DFT results

| formula | symmetry | functional | result |
|---|---|---|---|
| Co5Al | P-62m | EAM (force field) | shear modulus (Hill average) 52.79 GPa; Young's modulus (Hill average) 142.6 GPa; elastic constant C11 204.4 GPa; elastic constant C12 130.2 GPa; elastic constant C13 116.9 GPa; elastic constant C33 317.3 GPa |
| YRh2Sn | I4/mmm | GGA-PBEsol | lowest optical phonon at the zone centre (negative if imaginary) 124.9 cm⁻¹ |